Calculated properties

* ScTa2Ru3 (P4/mmm), using the LaTa2Ru3 cell parameters: DFT (PBEsol) ρ_0 × λ (∥ c) 7.935 10⁻¹⁶ Ω m²
* ordered RbKSe0.75S0.25 (Pm): DFT (r2SCAN) volume 35.2 Å³ per atom